Calculated properties

formula & system & functional & remark & activation energy from the adsorbed state [eV] & E(TS) − E(separated reactants) [eV] & reverse energy barrier from the product state before desorption [eV] & overall barrier height including desorption, max(Ej − Ei) over all states i and later states j [eV] \\
\hline
α-cristobalite SiO₂(101) surface with 4.9 single silanol groups/nm² & reaction O-SiH2(NHtBu)* + NH2 → O-SiH(NHtBu)* + NH3 (hydrogen abstraction by a radical; following O-H* + SiH2(NHtBu)2 → O-SiH2(NHtBu)* + tBuNH2; the grafted Si is bonded to one O of the surface), in-plane supercell area of 1.63 nm² & HSE06-D3(BJ)//r2SCAN+rVV10 & not checked against measurements; depends by tenths of an eV on whether the radical is hydrogen-bonded; depends on whether the radical takes a hydrogen bond & 0.43 & -0.07 & 1.41 & 0.62 \\